When the band of the Si-P stretch of PH2 bonded to Si (mixed with the motion of the slab's own bonds; one mode per cell) at the reacting site after the step PH3(g) → PH2* + H* (at two neighbouring top atoms (bare Si and bare Si)) on otherwise H-passivated (111) surface of Si (1.2 nm² per periodic cell) is calculated with PBEsol (remark: not checked against measurements; the product may have lower forms; rough, from few k-points), the in-plane IR intensity per cell (x + y) is 0.0 km/mol.

We ran PBEsol on the band of the bend of OH bonded to Si (mixed with the Si-O stretch of OH bonded to Si; motion of the slab's own bonds; the 4th highest in wavenumber of 4 such; one mode per cell) at the reacting site before the step O-H* + SiMe2(NMe2)2 → O-SiMe(NMe2)2* + CH4 on a-SiO2 with 4.1 surface OH sites per nm² (1.5 nm² per periodic cell) (remark: not checked against measurements; one small patch, and a learned potential made the glass; less sure, as it couples to atoms that were held) and found that its IR band intensity per simulation cell (electric field along the surface normal) is 14 km/mol.

We ran rev-vdW-DF2 on the band of the symmetric N-H stretch of weakly hydrogen-bonded NH2 bonded to Si (the higher in wavenumber of 2 such; 3 modes per cell) at the reacting site after the step N-H* + MoCl5 → N-MoCl4* + HCl on β-Si3N4(0001) with 6.0 NH2 and 6.0 NH per nm² (1.5 nm² cell) (remark: not checked against measurements; the product may have lower forms) and found that its IR band intensity per simulation cell (electric field along the surface normal) is 26 km/mol.

We ran PBEsol on the band of the O-H stretch of OH bonded to two Al (the lower in wavenumber of 2 such; 3 modes per cell) at the reacting site before the step O-H* + MoF6 → O-MoF5* + HF on hydroxylated α-Al2O3(0001) slab bearing 15.3 bridging OH per square nanometer of surface (1.4 nm² per periodic cell) (remark: not checked against measurements) and found that its IR band intensity per simulation cell (electric field along the surface normal) is 21 km/mol.

We ran PBEsol on the band of the Mo-O stretch of O bonded to Hf and Mo (the lower in wavenumber of 2 such; one mode per cell) at the reacting site after the step MoO2Cl2 → MoO2Cl* + Cl* on bare monoclinic HfO2(-111) (1.3 nm² cell) (remark: not checked against measurements; the product may have lower forms) and found that its IR band intensity per simulation cell (electric field along the surface normal) is 19 km/mol.